r2SCAN meta-GGA predicts that a neutral O vacancy in Th2Ta2O9 [C2221] (O-rich) has a defect formation enthalpy ΔHf of 6.22 eV.